Formula  Case  Method  Remark  Result
MgO  Pd-on-Mg substitution (Pd_Mg), charge +1, spin 1/2, about D4h symmetry  r²SCAN on HSE06 geometries  -  net spin on all the Mg atoms 0.01 electrons; net spin on all the O atoms 0.38 electrons; net spin on all the Pd atoms 0.60 electrons
O vacancy with added N near the amorphous SiO2/amorphous InGaZnO4 interface  at a depth of 2.2 Å in amorphous InGaZnO4 from interface 2  hybrid DFT (HSE06)  one site in one model; shallow levels aren't counted; the passivant doesn't stay bonded at the defect; includes a wider rearrangement of the stack; a more oxidized form may be more stable  stable charge with the Fermi level at the VBM of amorphous InGaZnO4 5 e; stable charge with the Fermi level at the CBM of amorphous InGaZnO4 -1 e
amorphous InGaZnO4 with 6.9 OH/nm²  band of the rock of CH3 bonded to Al (2 modes per cell) at the reacting site before the step O-AlMe(OiPr)* + H2O → O-Al(OH)(OiPr)* + CH4 (earlier: AlMe2(OiPr) monomer binds at O-H and loses Me as CH4), computational cell 1.2 nm² in area  r²SCAN+rVV10  such values missed their lab check in r2SCAN+rVV10; one small patch, and a learned potential made the glass  harmonic wavenumber of the band's lowest mode 668 cm-1; harmonic wavenumber of the band's highest mode 675 cm-1
Si2N2O in the amorphous state  one H2O molecule, at one cell's bottleneck, in a ring of 6 Si, 4 N and 2 O atoms, centred 1.89 Å from the nearest atom of the undisturbed glass, closest contact H to O 1.29 Å, at the transition state  r²SCAN+rVV10  a learned potential made the glass; for the intact gas, which may also react with the glass  Bader charge of the molecule -0.16 e; longest bond length in the molecule 1.030 Å; largest displacement of an atom of the glass 0.48 Å; strain energy of the glass 2.59 eV
a free-standing (-111) film of 6 cation layers cut from monoclinic (P21/c) ZrO2  bare, doped with 1 N for O and 1 F for O per 44 Å² cell, dopants in the middle layers  r²SCAN on r²SCAN+rVV10 geometries  not checked against measurements  solution energy (taking up HF and NH3 and giving off H2O) 1.644 eV per N; magnitude of the change on doping in the vacuum-level step 0.11 eV
the gas-phase dissociation TaCl2(OH)⁻ (rearranged) → TaCl(OH) + Cl⁻  -  ωB97M-V//ωB97X-D3(BJ)  not checked against measurements; a ground state's spin is unsure  dissociation energy at 0 K 2.36 eV
aqueous-phase [Ru(C5H7O2)(OH)3(H2O)]  octahedral, triplet, ligand bound by 2 carbonyl O; ligand, in any protonation state: acetylacetonate  ωB97M-V/SMD//B3LYP-D4 with 12 explicit outer waters  -  total intrinsic atomic orbital charge on the outer waters -0.08 e
surface reaction SiHCl3(ad) → SiCl3(ad) + H(ad) on the Si termination of tetragonal WSi2(112) in the presence of preadsorbed Si (14.5 atoms per nm²)  slab area 1.24 × 10⁻¹⁴ cm² per cell  optB88-vdW//rev-vdW-DF2  the same calculation in rev-vdW-DF2 missed its lab check on clean surfaces' barriers; the surface itself rearranges; the search may have missed a lower arrangement of the layer  reverse activation barrier from the separately adsorbed products 2.40 eV